Computed values

AlAgGe2O6 (space group #15); r²SCAN; nearest neighbours (Ge–O): 1.71 Å; nearest neighbours (Al–O): 1.73 Å; nearest neighbours (Ag–O): 2.26 Å
IrEuGe3 (space group #107); r²SCAN; nearest neighbours (Ir–Ge): 2.38 Å; nearest neighbours (Eu–Ge): 3.24 Å
C10H8CdClN3O2 (space group #2); r2SCAN+rVV10; nearest neighbours (C–H): 1.08 Å; nearest neighbours (C–O): 1.26 Å; nearest neighbours (C–N): 1.33 Å; nearest neighbours (N–N): 1.34 Å; nearest neighbours (Cd–N): 2.30 Å; nearest neighbours (Cd–Cl): 2.58 Å
CaPd2Sn (space group Pmmn); r²SCAN; nearest neighbours (Pd–Sn): 2.71 Å; nearest neighbours (Ca–Pd): 2.95 Å
AuAg3Pt3 (space group #176); r²SCAN; nearest neighbours (Pt–Pt): 2.76 Å; nearest neighbours (Pt–Ag): 2.82 Å; nearest neighbours (Ag–Au): 2.84 Å
Ti3Gd2Ge4 (space group #62); r²SCAN; nearest neighbours (Ti–Ge): 2.60 Å; nearest neighbours (Ge–Ge): 2.69 Å; nearest neighbours (Gd–Ge): 2.88 Å
SrIrGa (space group P4/nmm); r²SCAN; nearest neighbours (Ir–Ga): 2.52 Å; nearest neighbours (Sr–Ir): 3.16 Å
Sc3Mg (space group Immm); r²SCAN; nearest neighbours (Sc–Mg): 3.06 Å
Mg5AgAu4 (space group P4/mmm); r²SCAN; nearest neighbours (Mg–Au): 2.81 Å; nearest neighbours (Mg–Ag): 2.87 Å
AmRbPS4 (space group #11); r2SCAN+rVV10; nearest neighbours (P–S): 2.03 Å; nearest neighbours (Am–S): 2.93 Å; nearest neighbours (Rb–S): 3.38 Å
ZrNi2K2S4 (space group #2); r²SCAN; nearest neighbours (Ni–S): 2.25 Å; nearest neighbours (Zr–S): 2.58 Å; nearest neighbours (K–S): 3.13 Å
Ga5Mn2Zr (space group #139); r²SCAN; nearest neighbours (Mn–Ga): 2.58 Å; nearest neighbours (Zr–Ga): 2.80 Å
Pd2LaCa2 (space group #11); r²SCAN; nearest neighbours (Pd–Pd): 2.87 Å; nearest neighbours (La–Pd): 2.94 Å; nearest neighbours (Ca–Pd): 3.00 Å
Al5Ba6N (space group #167); r²SCAN; nearest neighbours (Al–Al): 2.72 Å; nearest neighbours (Ba–N): 2.75 Å
NiYBaO4 (space group #107); r2SCAN+U; nearest neighbours (Ni–O): 1.91 Å; nearest neighbours (Y–O): 2.23 Å; nearest neighbours (Ba–O): 2.49 Å
Fr2LiGdI6 (space group Fm-3m); r2SCAN+rVV10; nearest neighbours (Li–I): 2.95 Å; nearest neighbours (Gd–I): 3.02 Å; nearest neighbours (Fr–I): 4.22 Å
MoFr3F8 (space group #121); r2SCAN+U; nearest neighbours (Mo–F): 1.99 Å; nearest neighbours (Fr–F): 3.00 Å
CdNaRbSe2 (space group #156); r2SCAN+rVV10; nearest neighbours (Cd–Se): 2.64 Å; nearest neighbours (Na–Se): 2.73 Å; nearest neighbours (Rb–Se): 3.43 Å
NiK2I2Br2 (space group #69); r2SCAN+U+rVV10; nearest neighbours (Ni–Br): 2.46 Å; nearest neighbours (Ni–I): 2.68 Å; nearest neighbours (K–Br): 3.30 Å
NbFeO4 (space group #12); r2SCAN+U; nearest neighbours (Nb–O): 1.80 Å; nearest neighbours (Fe–O): 1.93 Å
FeV(PO4)2F2 (space group P-1); r2SCAN+U; nearest neighbours (P–O): 1.50 Å; nearest neighbours (V–O): 1.81 Å; nearest neighbours (V–F): 1.86 Å; nearest neighbours (Fe–O): 1.95 Å
TlRuHF6 (space group #1); r²SCAN; nearest neighbours (H–F): 1.12 Å; nearest neighbours (Ru–F): 1.85 Å; nearest neighbours (Tl–F): 2.69 Å
Sn2Ga6In (space group #12); r²SCAN; nearest neighbours (Ga–Ga): 2.54 Å; nearest neighbours (Ga–Sn): 2.78 Å; nearest neighbours (In–Ga): 2.86 Å
In (space group I4/mmm); r²SCAN; nearest neighbours (In–In): 3.29 Å
InZn3Pt4Ba2 (space group #115); r²SCAN; nearest neighbours (Pt–Zn): 2.58 Å; nearest neighbours (Pt–In): 2.69 Å; nearest neighbours (Ba–Zn): 3.38 Å
ZrFeSr2O6 (space group #225); r2SCAN+U; nearest neighbours (Fe–O): 1.93 Å; nearest neighbours (Zr–O): 2.06 Å; nearest neighbours (Sr–O): 2.82 Å
Gd2Ni3Si5 (space group Ibam); r²SCAN; nearest neighbours (Ni–Si): 2.29 Å; nearest neighbours (Gd–Si): 2.87 Å
Pb2MgNpO6 (space group C2/m); r2SCAN+U; nearest neighbours (Np–O): 1.97 Å; nearest neighbours (Mg–O): 2.11 Å; nearest neighbours (Pb–O): 2.53 Å
SnFrSbTe3 (space group #11); r2SCAN+rVV10; nearest neighbours (Sn–Te): 2.86 Å; nearest neighbours (Sb–Te): 2.94 Å; nearest neighbours (Fr–Te): 3.89 Å
PaMgNa2S4 (space group #10); r²SCAN; nearest neighbours (Mg–S): 2.66 Å; nearest neighbours (Pa–S): 2.68 Å; nearest neighbours (Na–S): 2.84 Å
PbInF4 (space group P-1); r²SCAN; nearest neighbours (In–F): 2.07 Å; nearest neighbours (Pb–F): 2.34 Å
CoMn2Ti3(PO4)6 (space group P1); r2SCAN+U; nearest neighbours (P–O): 1.48 Å; nearest neighbours (Ti–O): 1.86 Å; nearest neighbours (Co–O): 1.99 Å; nearest neighbours (Mn–O): 2.16 Å